First-principles data

GGA-PBEsol run on TiSi (space group Cmmm) finished: lattice constant a = 3.635 Å, lattice constant b = 4.110 Å, lattice constant c = 3.789 Å, density = 4.457 g/cm³, mean distance to the nearest neighbour = 2.625 Å, shortest distance from Ti to its first shell of neighbours = 2.625 Å; vs lab value: TiSi (yeite, FeB type, Pnma): density 4.24 g/cm³ (single crystal, calculated from EBSD cell and empirical formula)